Simulation summary

formula; space group; case; functional; remark; result
ScCoP; P31m; neutral Co-on-Sc antisite, 27-atom cell, from the pure elements; SevenNet-l3i5 (machine-learned potential); -; formation energy 2.4 eV
(001) Cs4RuO4 surface; I4/m, No. 87; 11.8 Å film; BEEF-vdW; not the ground state; ionization potential 2.1 eV
Hf6NbC4N3; Cm; neutral Hf vacancy (site 4 of 6), 42-atom cell, from the pure elements; r²SCAN; -; formation energy 8.5 eV
Ba2WO5; Pnma, No. 62; vanadium atom occupying a W lattice site, 1 in 4; HSE; doubtful: it includes the strain energy of another functional's geometry; substitution energy 1.8 eV
(110) RbAuC2 surface; P4/mmm, No. 123; 9.5 Å film; HSE12+SOC; -; computed band gap 3.1 eV
GeSi3; Cmcm, No. 63; Al atom occupying a Ge lattice site, under +2.4% of biaxial strain in the (010) plane, 1 in 8; GGA-PBEsol; -; "lattice constant a 7.947 Å; lattice constant b 10.80 Å; lattice constant c 3.974 Å; mean distance from the doped site to its 4 nearest neighbours 2.446 Å; change in volume per atom 0.139 %"
Ti4BN2; Cmcm, No. 63; S atom occupying a B lattice site, 1 in 6; GGA-PBEsol; -; density of states within about 0.4 eV of the Fermi level 0.444 states/eV per atom
SnBiSe3; P21/m; (010) surface, 8.1 Å film; DFT-LDA; doubtful: it includes the strain energy of another functional's geometry; surface energy 0.4 J/m²
orthorhombic LuFeO3; Pnma; (100) surface, 5.5 Å film; HSE12s; -; ionization potential 6.5 eV
ZrW2Mo3N6; P312, No. 149; -; MACE-MPA-0 (machine-learned potential); -; bulk modulus 371 GPa
Sc3As2Se; Immm, No. 71; -; PET-OMat-S (machine-learned potential); -; lowest optical phonon at the zone centre (negative if imaginary) 106.6 cm⁻¹
Rh5Cu; C2/m; -; GGA-PBEsol; -; density of states within about 0.2 eV of the Fermi level 1.573 states/eV per atom